We ran OFR2 on HfMnPdRh [F-43m] and found that its atomic volume is 15.7 Å^3/atom.